Computed values

- Ru3Rh2Co2 in R-3m, rhombohedral: DFT-PBEsol atomic volume 12.7 Å3/atom
- W3MoS7Te in P3m1, trigonal: rev-vdW-DF2 atomic volume 18.8 Å3/atom
- TaNi in Pm-3m, cubic: PET-OMat-S (machine-learned potential) formation energy per atom -0.09 eV atom⁻¹
- HfFePb2O6 in Fm-3m, cubic: LAK D(E) averaged from about 0.2 eV below to about 0.2 eV above E_F 0.145 states/eV per atom, near-E_F spin polarization 99.97 %, maximum local spin moment 3.589 μB
- Ti2NbCu12 in I4/m, at 15 GPa: DFT-HSE06 D(E) averaged from about 0.4 eV below to about 0.4 eV above E_F 0.410 states/eV per atom
- C8H7BrO2 in P-1, triclinic, at 8 GPa: r²SCAN+D3(BJ) electron effective mass 3.24 m0
- Ti2Bi in I4/mmm, tetragonal, at 8 GPa: DFT-PBEsol D(E) averaged from about 0.2 eV below to about 0.2 eV above E_F 1.063 states/eV per atom
- Fe6PtNi in P4/mmm, tetragonal, P4/mmm order with 33% unlike pairs: AM05 D(E) averaged from about 0.4 eV below to about 0.4 eV above E_F 1.029 states/eV per atom, near-E_F spin polarization -48.51 %, maximum local spin moment 2.668 μB
- CaPdPtGe2 in I-4m2: MACE-MPA-0 (machine-learned potential) (remark: without LO-TO splitting) top zone-centre optical mode 192 cm-1
- MgPb4SSe4 in I4/m, tetragonal, at 6 GPa: DFT-HSE06 atomic volume 24.8 Å3/atom
- CoNi5 in P2/m, monoclinic, +1.5% biaxial strain in the (100) plane: SevenNet-l3i5 (machine-learned potential) atomic volume 11.0 Å3/atom
- In4P2AsSb in Pmm2, orthorhombic: DFT-r2SCAN lattice parameter a 4.324 Å, unit cell dimension b 8.654 Å, unit-cell parameter c 6.110 Å, ρ_calc 5.214 g cm⁻³, mean NN distance 2.619 Å
- TaMo6 in R-3m, rhombohedral: DFT-PBEsol (remark: without LO-TO splitting) top zone-centre optical mode 235 cm-1
- Li4Bi2Al2Se3S5 in P1, triclinic: DFT-PBEsol atomic volume 23.3 Å3/atom
- Y2Pt6B in Fm-3m: DFT-r2SCAN (remark: doubtful: the cell is unstable against strain in DFT) C11 213.1 GPa, C12 178.6 GPa, C44 -73.39 GPa
- HfSnS2Te2 in Imma, -1.2% biaxial strain in the (001) plane: DFT-r2SCAN atomic volume 27.8 Å3/atom